Calculated properties

According to r²SCAN, TiLiCsF6 [P312] has a hole mass (harmonic mean over directions) of 2.419 m_e.